Formula; Space group; Case; Theory; Result
Ba3Dy2Zn2As2O5; P42/mnm, #136; temperature: 300; Boltzmann equation in r2SCAN+rVV10; mean width of the phonons, as a share of their frequency, in r2SCAN with dispersion forces at 300 K 11.8 %
Rb3In10Sb7; Cc, #9; temperature: 300; Boltzmann equation in r2SCAN+rVV10; "mean width of the phonons, as a share of their frequency, in r2SCAN with dispersion forces at 300 K 7.9 %; share of the lattice thermal conductivity that is tunnelling between modes in r2SCAN with dispersion forces at 300 K 45 %"
Rb2BeSnTe4; C2/c, #15; temperature: 300; Boltzmann equation in r2SCAN+rVV10; mean width of the phonons, as a share of their frequency, in r2SCAN with dispersion forces at 300 K 9.7 %
GaVO2(OH)2; C2/m; temperature: 300; Boltzmann equation in r2SCAN+rVV10; "mean width of the phonons, as a share of their frequency, in r2SCAN with dispersion forces at 300 K 1.1 %; share of the lattice thermal conductivity that is tunnelling between modes at 300 K by the Boltzmann equation in r2SCAN 0.77 %"
NiW2Se4Cl2; P-3m1, #164; temperature: 300; Boltzmann equation in r2SCAN+rVV10; "mean width of the phonons, as a share of their frequency, in r2SCAN with dispersion forces at 300 K 0.4 %; share of the lattice thermal conductivity that is tunnelling between modes at 300 K by the Boltzmann equation in r2SCAN 0.35 %"
K2CdSiSe4; Pca21, #29; temperature: 300; Boltzmann equation in r2SCAN+rVV10; mean width of the phonons, as a share of their frequency, in r2SCAN with dispersion forces at 300 K 13.0 %
CsTlCdTe3; Cc, #9; temperature: 300; Boltzmann equation in r2SCAN+rVV10; mean width of the phonons, as a share of their frequency, in r2SCAN with dispersion forces at 300 K 13.0 %
Ag2GaNbO2(AsO4)2; Pna21, #33; temperature: 300; Boltzmann equation in r2SCAN+rVV10; "mean width of the phonons, as a share of their frequency, in r2SCAN with dispersion forces at 300 K 5.4 %; share of the lattice thermal conductivity that is tunnelling between modes in r2SCAN with dispersion forces at 300 K 70 %"